Calculations on tetragonal Be2Mg2SeTe3 (P-4m2, No. 115) with GGA-PBEsol yield an E_form of -0.59 eV/atom. Calculations on GdAgO (P4/nmm) with SOGGA yield a lowest zone-centre optic mode frequency (negative when imaginary) of 46.33 1/cm. Calculations on tetragonal In3BP4 (P-4m2, No. 115) with r2SCAN meta-GGA yield a harmonic mean of the directional hole effective masses of 0.183 m_e. Calculations on CaZnRuSi2 (I-4m2) with r2SCAN meta-GGA yield a volume per atom of 16.8 Å3/atom. Calculations on monoclinic Y2H2SeS3 (Pm, No. 6) with r2SCAN+D3(BJ) yield a harmonic mean of the directional hole effective masses of 0.687 m_e, a Γ-point frequency of the computational cell's topmost phonon branch of 2644 1/cm and a ΔH_mix relative to YHSe2 (Pmn21) and YHS2 (Pmn21) of 3.827 meV atom⁻¹. Calculations on GaAl2As2Sb (Cm) with PET-OMat-S (machine-learned potential) yield an E_form of -0.31 eV/atom. With r2SCAN meta-GGA, we obtain for monoclinic MgCdHgZnS4 (Pm, No. 6) a volume per atom of 23.3 Å3/atom. With LAK, we obtain for tetragonal Au2CuAl (P4/mmm, No. 123) a volume per atom of 16.0 Å3/atom.